Simulation summary

- TaSiC2 (P3m1): PET-OMat-S (machine-learned potential) (remark: without LO-TO splitting) highest optical phonon frequency at Γ 777 1/cm
- NiHfSi2 (P4/mmm): MACE-MPA-0 (machine-learned potential) (remark: without LO-TO splitting) highest optical phonon frequency at Γ 326 1/cm
- SnSi3C4 (P-43m): PET-OMat-S (machine-learned potential) (remark: without LO-TO splitting) highest optical phonon frequency at Γ 785 1/cm
- KLaTi2O6 (Fm-3m): PBE (remark: without LO-TO splitting) highest optical phonon frequency at Γ 804 1/cm